Computed values

compound  space group  case  theory  remark  result
3C-silicon carbide  -  point defect Co(Si), 3C polytype, charge -1, spin 2, about D2d symmetry, nucleus: Co with 4 C at 1.99 Å, part of the defect and with the most spin  HSE06  -  net spin on the atom (in its Voronoi cell) 2.822 electrons; net s spin on the atom (in its PAW sphere) 0.009 electrons; net p spin on the atom (in its PAW sphere) 0.166 electrons; net d spin on the atom (in its PAW sphere) 2.569 electrons
monoclinic hafnium oxide  -  (Ca(Hf)–Ta(Hf)) defect complex, charge 0, spin 1/2, about C1 symmetry, nucleus: Hf with 7 O at 2.03 to 2.23 Å, 3.2 Å from the atom with the most spin  PBEsol on HSE06 geometries  this charge is never the stable one  net spin on the atom (in its Voronoi cell) -0.003 electrons
B4 zinc oxide  -  point defect Pd(Zn), charge +1, spin 3/2, about C3v symmetry, nucleus: Pd with 4 O at 2.03 to 2.06 Å, part of the defect and with the most spin  HSE06  -  net spin on the atom (in its Voronoi cell) 1.694 electrons; net s spin on the atom (in its PAW sphere) -0.008 electrons; net p spin on the atom (in its PAW sphere) 0.034 electrons; net d spin on the atom (in its PAW sphere) 1.562 electrons; net f spin on the atom (in its PAW sphere) 0.002 electrons
rutile SnO2  P42/mnm  Al on Sn's site next to Nb on Sn's site, charge +1, spin 1/2, about Cs symmetry, nucleus: Sn with 6 O at 2.05 to 2.10 Å, 4.63 Å from the atom with the most spin, mean of 2 alike  HSE06  -  net spin on the atom (in its Voronoi cell) 0.000 electrons; net s spin on the atom (in its PAW sphere) -0.001 electrons; net d spin on the atom (in its PAW sphere) 0.001 electrons